According to PBEsol, In<sub>4</sub>GaPAs<sub>4</sub> in Imm2 has an E<sub>f</sub> of -0.2 eV atom⁻¹.